First-principles data

Ta4VB6 in P2/m was studied in r2SCAN, where its average volume per atom equals 10.4 Å³ per atom. Sc3PdGa2 in P4/mmm was studied in r²SCAN+D3(BJ), where its average volume per atom equals 18.0 Å³ per atom. Within N12, Ta₂CoNi₅Al₄ in I4/mmm, no. 139 is found to have an average volume per atom of 12.3 Å³ per atom. Within r2SCAN, WPd4 in I4/m is found to have an average volume per atom of 14.9 Å³ per atom. Within EAM (force field), WAu in Pm-3m is found to have an average volume per atom of 17.0 Å³ per atom. Pd2Cu2Ag3 in Cm was studied in SOGGA, where its average volume per atom equals 14.4 Å³ per atom. Within r2SCAN, FrHPo in Amm2, no. 38 is found to have an average volume per atom of 39.5 Å³ per atom. Within HSE06, La₄Hf₃O₁₂ in R-3, no. 148 is found to have an average volume per atom of 13.5 Å³ per atom.